{"compound": "aqueous cleavage of the Sb-O bond of Sb(OH)2-OSb(OH)2 (a cluster model of the native oxide of a III-V compound of Sb) by OH⁻", "system": "3 additional explicit water molecules, 1 M etchant, associative mechanism", "method": "PBE0-D3(BJ)/SMD//B3LYP-D4", "remark": "this method missed its lab check; the change with temperature is unreliable", "log10 k (Eyring, per bond, k in s⁻¹, 80 °C, 1 M etchant)": 7.9}
{"compound": "the aqueous cleavage of the Si-O bond of SiF3-OSi(OH)3 (a cluster model of SiO2) by HF with H3PO4", "system": "3 further explicit waters, etchant at 1 mol/L, its parts already together, associative path", "method": "LC-ωPBE-D3(BJ)/SMD//B3LYP-D4", "remark": "this method missed its lab check; the change with temperature is unreliable", "log10 of the Eyring rate constant per bond (s⁻¹) at 80 °C and 1 M preassociated etchant": 5.6, "log10 of the Eyring rate constant per bond (s⁻¹) at 160 °C and 1 M preassociated etchant": 4.7}
{"compound": "the aqueous cleavage of the Si-Si bond of Si(AsH2)(SiH3)(OH)-SiH3 (a cluster model of silicon with arsenic) by OH⁻", "system": "3 further explicit waters, etchant at 1 mol/L, associative path", "method": "r²SCAN-D4/SMD//B3LYP-D4", "remark": "this method missed its lab check; the change with temperature is unreliable", "log10 k (Eyring, per bond, k in s⁻¹, 80 °C, 1 M etchant)": 4.2}
{"compound": "Hf–N bond breaking by HF(aq) aided by H3O⁺(aq) at an oxidized hafnium nitride surface (cluster model: Hf(OH)3-NH2)", "system": "pathway with the new ligand coordinating to the metal first, 3 additional explicit waters, preformed etchant complex at 1 mol/L", "method": "LC-ωPBE-D3(BJ)/SMD//B3LYP-D4", "remark": "this method missed its lab check; the change with temperature is unreliable; the metal has fewer neighbors than in many solids, so may react far more easily than its film; the metal may hold too few waters; ωB97M-V's barriers on metals are below measured ones", "log10 of the Eyring rate constant per bond (s⁻¹) at 80 °C and 1 M preassociated etchant": 4.3}
{"compound": "the aqueous cleavage of the Si-O bond of Si(OH)2F-OSi(OH)3 (a cluster model of SiO2) by NH3", "system": "3 further explicit waters, etchant at 1 mol/L, associative path", "method": "r²SCAN-D4/SMD//B3LYP-D4", "remark": "this method missed its lab check; the change with temperature is unreliable", "log10 k (Eyring, per bond, k in s⁻¹, 80 °C, 1 M etchant)": -0.6}
{"compound": "aqueous cleavage of the Si-N bond of Si(NH2)2(OH)-NHSiH3 (a cluster model of silicon nitride) by HO2⁻ (keeping its O-O bond)", "system": "3 additional explicit water molecules, 1 M etchant, associative mechanism", "method": "ωB97M-V/C-PCM//B3LYP-D4", "remark": "this method missed its lab check; the change with temperature is unreliable; ωB97M-V's Si-N barriers are far below those from measured etch rates", "log10 k (Eyring, per bond, k in s⁻¹, 80 °C, 1 M etchant)": 2.6}
{"compound": "the aqueous oxidation of the Si-H bond of Si(OSiH3)3-H (a cluster model of silicon's native oxide) by H2O2 with H3O⁺", "system": "3 further explicit waters, etchant at 1 mol/L, its parts already together, multistep oxidation", "method": "ωB97M-V/C-PCM//B3LYP-D4", "remark": "this method missed its lab check; the change with temperature is unreliable", "log10 of the Eyring rate constant per bond (s⁻¹) at 80 °C and 1 M preassociated etchant": -7.0}
{"compound": "HF attack on a Ga(OH)2(H2O)-NH2 cluster representing GaN with Ga–N bond rupture in aqueous medium", "system": "3 extra explicit H2O, [etchant] = 1 M, incoming ligand coordinates to the metal first", "method": "PBE0-D3(BJ)/SMD//B3LYP-D4", "remark": "this method missed its lab check; the change with temperature is unreliable; the metal has fewer neighbors than in many solids, so may react far more easily than its film; the metal may hold too few waters; ωB97M-V's barriers on metals are below measured ones", "log10 k (Eyring, per bond, k in s⁻¹, 80 °C, 1 M etchant)": 6.2}
{"compound": "the aqueous oxidation of the Ge-Si bond of Ge(SiH3)(OH)2-SiH3 (a cluster model of SiGe) by HO2⁻", "system": "6 further explicit waters, etchant at 1 mol/L, multistep oxidation", "method": "LC-ωPBE-D3(BJ)/SMD//B3LYP-D4", "remark": "this method missed its lab check; the change with temperature is unreliable; ωB97M-V's barriers for Ge and SiGe are far above those from measured etch rates", "log10 k (Eyring, per bond, k in s⁻¹, 80 °C, 1 M etchant)": 5.3}
{"compound": "aqueous reaction between the HF2⁻ anion and SiH(SiH3)2-H (a cluster analogue of silicon) that breaks the Si–H bond", "system": "6 additional explicit water molecules, 1 M etchant, associative mechanism", "method": "LC-ωPBE-D3(BJ)/SMD//B3LYP-D4", "remark": "this method missed its lab check; the change with temperature is unreliable", "log10 k (Eyring, per bond, k in s⁻¹, 80 °C, 1 M etchant)": -0.8}
{"compound": "water-induced Si–F scission in Si(OH)3-F under aqueous conditions", "system": "extra explicit H2O: 3, medium: pure water, mechanism: associative", "method": "LC-ωPBE-D3(BJ)/SMD//B3LYP-D4", "remark": "this method missed its lab check; the change with temperature is unreliable", "log₁₀(k_TST/s⁻¹) per bond (pure H₂O, 80 °C)": 0.0, "log₁₀(k_TST/s⁻¹) per bond (pure H₂O, 160 °C)": 0.7}
{"compound": "aqueous cleavage of the Si-O bond of SiF3-OSiH3 (a cluster model of SiO2) by water (helped by NH4⁺)", "system": "3 additional explicit water molecules, 1 M etchant, associative mechanism", "method": "PBE0-D3(BJ)/SMD//B3LYP-D4", "remark": "this method missed its lab check; the change with temperature is unreliable", "log10 k (Eyring, per bond, k in s⁻¹, 80 °C, 1 M etchant)": 4.6}
{"compound": "breaking of the silicon–oxygen bond of Si(OH)3-OSiH3, a cluster mimicking SiO2, by the F⁻ anion with the NH4⁺ cation in water", "system": "with 3 extra water molecules treated explicitly, 1 mol L⁻¹ preassembled etchant, via an associative pathway", "method": "r²SCAN-D4/SMD//B3LYP-D4", "remark": "this method missed its lab check; the change with temperature is unreliable", "log10 of the Eyring rate constant per bond (s⁻¹) at 80 °C and 1 M preassociated etchant": 3.3}
{"compound": "cleavage of the Si–O bond by aqueous OH⁻ in the Si(OH)3-OSiH3 cluster model of SiO2", "system": "4 additional explicit water molecules, 1 M etchant, associative mechanism", "method": "r²SCAN-D4/SMD//B3LYP-D4", "remark": "this method missed its lab check; the change with temperature is unreliable", "log10 k (Eyring, per bond, k in s⁻¹, 80 °C, 1 M etchant)": 3.2}
{"compound": "breaking of the Si–N bond by aqueous HF in a Si(OSiH3)2(OH)-NHSiH3 cluster representing silicon oxynitride", "system": "3 additional explicit water molecules, 1 M etchant, associative mechanism", "method": "PBE0-D3(BJ)/SMD//B3LYP-D4", "remark": "this method missed its lab check; the change with temperature is unreliable; ωB97M-V's Si-N barriers are far below those from measured etch rates", "log10 k (Eyring, per bond, k in s⁻¹, 80 °C, 1 M etchant)": 2.8}
{"compound": "hydrolytic cleavage of the silicon–oxygen bond of the SiO2 model compound SiF3-OSi(OH)3 facilitated by aqueous HF", "system": "3 additional explicit water molecules, 1 M etchant, associative mechanism", "method": "LC-ωPBE-D3(BJ)/SMD//B3LYP-D4", "remark": "this method missed its lab check; the change with temperature is unreliable", "log10 k (Eyring, per bond, k in s⁻¹, 80 °C, 1 M etchant)": 4.7}
{"compound": "wet-etch step in which HF in water breaks the Si(OH)F-Si bond on a Si(100)-like edge of the H-capped Si10 cage", "system": "3 additional explicit water molecules, 1 M etchant, associative mechanism", "method": "PBE0-D3(BJ)/SMD//B3LYP-D4", "remark": "this method missed its lab check; the change with temperature is unreliable", "log10 k (Eyring, per bond, k in s⁻¹, 80 °C, 1 M etchant)": 2.9}
{"compound": "cleavage of the Ge–O bond by aqueous HF2⁻ in the Ge(OH)3-OGe(OH)3 cluster model of GeO2", "system": "3 additional explicit water molecules, 1 M etchant, associative mechanism", "method": "LC-ωPBE-D3(BJ)/SMD//B3LYP-D4", "remark": "this method missed its lab check; the change with temperature is unreliable", "log10 k (Eyring, per bond, k in s⁻¹, 80 °C, 1 M etchant)": 6.8}
{"compound": "aqueous cleavage of the Si-Si bond of SiH(OSiH3)2-SiH3 (a cluster model of silicon's native oxide) by HF", "system": "3 additional explicit water molecules, 1 M etchant, associative mechanism", "method": "LC-ωPBE-D3(BJ)/SMD//B3LYP-D4", "remark": "this method missed its lab check; the change with temperature is unreliable", "log10 k (Eyring, per bond, k in s⁻¹, 80 °C, 1 M etchant)": -3.6}
{"compound": "aqueous cleavage of the Ge-Ge bond of Ge(GeH3)(OH)2-GeH3 (a cluster model of germanium) by HF with H3O⁺", "system": "with 3 extra water molecules treated explicitly, 1 mol L⁻¹ preassembled etchant, via an associative pathway", "method": "r²SCAN-D4/SMD//B3LYP-D4", "remark": "this method missed its lab check; the change with temperature is unreliable; ωB97M-V's barriers for Ge and SiGe are far above those from measured etch rates", "log10 of the Eyring rate constant per bond (s⁻¹) at 80 °C and 1 M preassociated etchant": -9.4}
{"compound": "scission of the Si-N bond of Si(NH2)(OH)2-N(SiH3)2 (a Si3N4 model cluster) by OH⁻ in aqueous solution", "system": "3 additional explicit water molecules, 1 M etchant, associative mechanism", "method": "ωB97M-V/C-PCM//B3LYP-D4", "remark": "this method missed its lab check; the change with temperature is unreliable; ωB97M-V's Si-N barriers are far below those from measured etch rates", "log10 k (Eyring, per bond, k in s⁻¹, 80 °C, 1 M etchant)": 4.2}
{"compound": "the aqueous cleavage of the Si-Ge bond of SiH(SiH3)2-GeH3 (a cluster model of SiGe) by OH⁻", "system": "3 further explicit waters, etchant at 1 mol/L, associative path", "method": "PBE0-D3(BJ)/SMD//B3LYP-D4", "remark": "this method missed its lab check; the change with temperature is unreliable; ωB97M-V's barriers for Ge and SiGe are far above those from measured etch rates", "log10 k (Eyring, per bond, k in s⁻¹, 80 °C, 1 M etchant)": 2.1}
{"compound": "aqueous oxidation of the Si-P bond of SiH2(OH)-PH2 (a cluster model of phosphorus-doped silicon) by HO2⁻", "system": "3 extra explicit H2O, [etchant] = 1 M, multistep oxidation pathway", "method": "LC-ωPBE-D3(BJ)/SMD//B3LYP-D4", "remark": "this method missed its lab check; the change with temperature is unreliable", "log10 k (Eyring, per bond, k in s⁻¹, 80 °C, 1 M etchant)": 1.7}
{"compound": "scission of the Si-N bond of Si(NHSiH3)(NH2)2-NH2 (a Si3N4 model cluster) by OH⁻ in aqueous solution", "system": "3 additional explicit water molecules, 1 M etchant, associative mechanism", "method": "DLPNO-CCSD(T)/CBS//B3LYP-D4 plus ωB97M-V/SMD solvation", "remark": "this method missed its lab check; the change with temperature is unreliable; ωB97M-V's Si-N barriers are far below those from measured etch rates", "log10 k (Eyring, per bond, k in s⁻¹, 80 °C, 1 M etchant)": 1.4}